Ba4 H1 I1 O8 [Amm2, orthorhombic] by r2SCAN+rVV10 → net magnetic moment 0.00 μB per atom
Sc2Pt2Al [P4/mbm] by r2SCAN meta-GGA → net magnetic moment 0.00 μB per atom
Ca2 Mg1 Tl1 [Fm-3m, cubic] by r2SCAN meta-GGA → net magnetic moment 0.00 μB per atom
Ir3 Mo1 [P63/mmc, hexagonal] by r2SCAN meta-GGA → net magnetic moment 0.00 μB per atom